Calculated properties

- Y2InGaAl3N7 [Cm]: DFT (r2SCAN) computed E$_{g}$ (direct) 2.331 eV
- SnGeSeTe [Pm, monoclinic], under biaxial strain of +3% in the (001) plane: DFT-LDA strain-induced change in total energy 10.51 meV atom⁻¹, average in-plane stress (tensile positive) 2.027 GPa